{"formula": "Ta4Nb4SiCN4", "sg": "C222", "xc": "PBEsol", "lattice parameter a [Å]": 6.307, "unit-cell parameter b [Å]": 8.854, "c-axis length [Å]": 6.409, "density [g/cc]": 11.06, "average nearest-neighbor distance ⟨dNN⟩ [Å]": 2.138}
{"formula": "IrInP", "sg": "F-43m", "case": "on the lattice of IrInAs", "xc": "TPSS", "density of electronic states g(E) within roughly 0.2 eV on either side of the Fermi level [states/eV per atom]": 0.559, "average band velocity magnitude at EF [10⁵ m/s]": 5.486}
{"formula": "cobalt iron boride (CoFe7B4)", "sg": "Cmm2", "xc": "PBEsol", "E_form [eV atom⁻¹]": -0.4}
{"formula": "CsNiP3O9", "sg": "P-6c2", "xc": "PBE+U", "net magnetic moment μ [μ_B/atom]": 0.1}
{"formula": "ZrPCl", "sg": "P3m1", "xc": "LDA", "remark": "without LO-TO splitting", "highest phonon wavenumber at q = 0 (without LO–TO splitting) [cm-1]": 362}
{"formula": "tantalum chromium carbide (Ta4CrC5)", "sg": "R-3m", "case": "(10-10) in-plane biaxial strain of -1.5%", "xc": "PBEsol", "remark": "doubtful", "net magnetic moment μ [μ_B/atom]": 0.2}
{"formula": "zinc chromium manganese oxide (Zn2CrMn2O8)", "sg": "Pmn2_1", "xc": "PBE+U", "net magnetic moment μ [μ_B/atom]": 0.6}
{"formula": "SnF2Br2", "sg": "Cmmm", "case": "(010) in-plane biaxial strain of +2.4%", "xc": "LDA", "conduction-band effective mass [mₑ]": 0.41}